r2SCAN+rVV10 with HSE06 band edges run on orthorhombic KO (110)/tetragonal CuGaS₂ (101) interface finished: valence offset (film less substrate) = -0.198 eV, conduction offset (film less substrate) = 1.86 eV
r2SCAN+rVV10 with HSE06 band edges run on zinc-blende ZnTe (110)/cubic KCl (100) interface finished: valence offset (film less substrate) = 2.90 eV, conduction offset (film less substrate) = -1.66 eV
r2SCAN+rVV10 with HSE06 band edges run on trigonal CaCd₂As₂ (0001)/cubic Si (111) interface finished: valence offset (film less substrate) = 0.247 eV, conduction offset (film less substrate) = 0.0361 eV
r2SCAN+rVV10 with HSE06 band edges run on Fm-3m Ba2MgWO6(100) on I-42d AgGaS2(101) finished: valence offset (film less substrate) = -0.856 eV, conduction offset (film less substrate) = 1.16 eV
r2SCAN+rVV10 with HSE06 band edges run on trigonal MgCl₂ (0001)/cubic Ge (111) interface finished: valence offset (film less substrate) = -4.34 eV, conduction offset (film less substrate) = 1.99 eV
r2SCAN+rVV10 with HSE06 band edges run on orthorhombic KAuO₂ (010)/zinc-blende ZnTe (100) interface finished: valence offset (film less substrate) = -1.93 eV, conduction offset (film less substrate) = -1.07 eV
r2SCAN+rVV10 with HSE06 band edges run on hexagonal SrCuAs (10-10)/tetragonal BaO₂ (001) interface finished: valence offset (film less substrate) = 2.84 eV, conduction offset (film less substrate) = -0.489 eV
r2SCAN+rVV10 with HSE06 band edges run on Pca21 ZrO2(110) on F-43m CdSe(110) finished: valence offset (film less substrate) = -1.99 eV, conduction offset (film less substrate) = 2.12 eV
r2SCAN+rVV10 with HSE06 band edges run on orthorhombic RuP₂ (010)/rhombohedral Al₂O₃ (01-12) interface finished: valence offset (film less substrate) = 3.19 eV, conduction offset (film less substrate) = -3.96 eV
r2SCAN+rVV10 with HSE06 band edges run on Amm2 BaTiO3(100) on P-3m1 Ba3MgNb2O9(01-11) finished: valence offset (film less substrate) = 0.346 eV, conduction offset (film less substrate) = -0.397 eV
r2SCAN+rVV10 with HSE06 band edges run on monoclinic SrBi₂O₄ (100)/cubic BaSnO₃ (110) interface finished: valence offset (film less substrate) = 1.78 eV, conduction offset (film less substrate) = 2.73 eV
r2SCAN+rVV10 with HSE06 band edges run on trigonal ZrSe₂ (0001)/rutile CoF₂ (100) interface finished: valence offset (film less substrate) = 2.00 eV, conduction offset (film less substrate) = -2.12 eV